r2SCAN+rVV10 gives the etch step (*Si)CF3 + HF(g) → *SiF + CHF3(g) (HF breaking the last C-Si back bond; once the site has reacted with 2 F2; C in place of the reacting Si atom) on Si(100)-(2×1), with one F on each dimer atom (1.18 nm² cell) a change Δp in the outward component of the cell's electric dipole moment from the starting surface to the activated complex of -0.08 e Å, a Hirshfeld atomic charge q(Si) of the reacting atom at the TS of 0.14 e, a Hirshfeld atomic charge q(C) of the reacting atom at the TS of 0.20 e, a Hirshfeld atomic charge q(F) of the reacting atom at the TS of -0.18 e and a Hirshfeld atomic charge q(H) of the reacting atom at the TS of 0.04 e.
HSE06+D3(BJ)//r2SCAN+rVV10 predicts that a 2-atom Mo cluster on β-Si3N4(10-10) with 4.5 NH2 and 4.5 NH per nm² (unreacted with the surface) (remark: the same calculation in r2SCAN+rVV10 missed its lab check; may include a change of the surface itself; the flat form isn't level) has an energy of the heaped or upright form less the flat-lying form of -0.16 eV.
r2SCAN+rVV10 predicts that initially bare α-MoO3(010), after adsorbing 5.4 HF per nm² (1.29 nm² cell) (remark: a rebuilt layer, which a real surface needn't reach; from a provisional projection; the slab may be too thin) has a mean ICOHP per F-Mo bond, added F with 1 Mo neighbors of -5.78 eV and an ICOBI bond index of the F–Mo bonds, averaged over added F with Mo coordination number 1 of 0.74.
B3LYP-D4/C-PCM with no outer waters predicts that the aqueous species TiO(H3SiO4)(OH)2⁻ (tetrahedral, singlet, ligand bound by 1 O, protonated at O ×3; ligand, in any protonation state: silicate) has a largest harmonic wavenumber of 3814 cm-1.